With LAK, we obtain for KRuO3 (space group Pm-3m) a density of states within about 0.2 eV of the Fermi energy of 0.806 states/eV per atom.
Calculations on Cu<sub>5</sub>AgNi<sub>2</sub> (space group C2/m, monoclinic) (ε<sub>biax</sub> = +1% in the (010) plane) with EAM (force field) yield a total energy per atom referenced to zero strain of 1.233 meV/atom and a mean biaxial stress (tension positive) of 1.613 GPa.
With N12, we obtain for Cu<sub>3</sub>Ir (space group C2/m, monoclinic) (ε<sub>biax</sub> = -1% in the (001) plane) a density of states within about 0.2 eV of the Fermi energy of 0.682 states/eV per atom and an average Fermi velocity of 3.767 10⁵ m/s.
With PBEsol, we obtain for YSrF<sub>5</sub> (space group P4/mmm, tetragonal) (constrained to the SrLaF<sub>5</sub> lattice) (remark: doubtful) a directional harmonic mean hole mass ⟨1/m<sub>h</sub>*⟩⁻¹ of 3.251 mₑ.
With PBEsol, we obtain for TiCaCl<sub>5</sub> (space group C2/c, monoclinic) a maximum atom-resolved spin moment of 0.820 μB.
Calculations on Ni<sub>2</sub>ZrSiGe (space group I4mm, tetragonal) with r2SCAN yield an atomic volume of 14 Å3/atom.
Calculations on BaScAgTe3 (space group Cmcm) with PBEsol (remark: doubtful: the gap is so narrow that the bands may be inverted) yield an electron effective mass m* of 0.64 mₑ.
With r2SCAN, we obtain for a 2D form of ordered GeS<sub>1.5</sub>Se<sub>0.5</sub> an electron affinity of 5.7 eV.
With r2SCAN, we obtain for RuCu3Al8 (space group C222) an atomic volume of 15 Å3/atom.
With r2SCAN+rVV10, we obtain for SnVMo<sub>2</sub>Se<sub>8</sub> (space group P3m1, trigonal) a net spin moment of 0.1 Bohr magnetons per atom.
With rev-vdW-DF2, we obtain for ZrTeS<sub>2</sub> (space group Pm, monoclinic) a density of states within about 0.2 eV of the Fermi energy of 0.171 states/eV per atom.
With HSE06, we obtain for Co<sub>6</sub>Rh<sub>3</sub>NiRu<sub>4</sub> (space group Pm, monoclinic) a net spin moment of 1.1 Bohr magnetons per atom.
Calculations on SnAl<sub>2</sub>GaLa<sub>2</sub> (space group Imm2, orthorhombic) with r2SCAN yield a density of states within about 0.4 eV of the Fermi energy of 0.397 states/eV per atom and a relative energy taking the P-6m2 atomic ordering with 25% unlike-species pairs as zero of -26.29 meV/atom.
Calculations on NiCu7 (space group I4/mmm) with RPA@r2SCAN yield an E<sub>form</sub> of 0.0 eV per atom.
Calculations on CaAg2SnTe4 (space group I-42m) with PET-OMAD-S (machine-learned potential) (remark: without LO-TO splitting) yield a maximum zone-center phonon frequency (no LO-TO splitting) of 181 cm^-1.
Calculations on RuSr<sub>2</sub>BaSb<sub>2</sub>O<sub>6</sub> (space group P3m1, trigonal) (ε<sub>biax</sub> = +3% in the (0001) plane) with OFR2 yield a density of states within about 0.4 eV of the Fermi energy of 0.359 states/eV per atom.
With LDA, we obtain for Y3HfO (space group Pm-3m) a bulk modulus B<sub>0</sub> of 91 GPa.
With PET-OMat-S (machine-learned potential), we obtain for AlNiIrMn (space group Pmmm, orthorhombic) an arithmetic mean of the Voigt and Reuss shear moduli of 64.84 GPa, a polycrystalline Young's modulus (Hill) of 174.1 GPa, a VRH Poisson's ratio of 0.343, an aggregate compressional wave velocity V<sub>P</sub> of 5.071 km s⁻¹, a transverse sound velocity v<sub>t</sub> of the polycrystalline aggregate of 2.481 km s⁻¹ and a θ<sub>D</sub> from elastic constants of 351.8 K.
With PBEsol, we obtain for Sn<sub>4</sub>PbS<sub>5</sub> (space group R-3m, rhombohedral) an atomic volume of 24 Å3/atom.
With PBEsol, we obtain for TlIn<sub>3</sub>Pt<sub>4</sub> (space group Fmmm, orthorhombic) an atomic volume of 18 Å3/atom.
With PET-OMat-S (machine-learned potential), we obtain for Sc2PAs (space group P63/mmc) a C44 of 69.51 GPa, a VRH Poisson's ratio of 0.242, an aggregate compressional wave velocity V<sub>P</sub> of 6.348 km s⁻¹, a transverse sound velocity v<sub>t</sub> of the polycrystalline aggregate of 3.703 km s⁻¹ and a θ<sub>D</sub> from elastic constants of 450.2 K.
With r2SCAN, we obtain for Ba<sub>2</sub>SbSnAs (space group P2<sub>1</sub>/m, monoclinic) an atomic volume of 39 Å3/atom.
With BLYP, we obtain for Mo2Ni7 (space group C2/m) a density of states within about 0.2 eV of the Fermi energy of 0.937 states/eV per atom.
With PBEsol, we obtain for Pt<sub>3</sub>Pd<sub>3</sub>Co (space group R3m, rhombohedral) (ferromagnetic (11-20) planes stacked antiferromagnetically) a calculated band gap of 0.0 eV.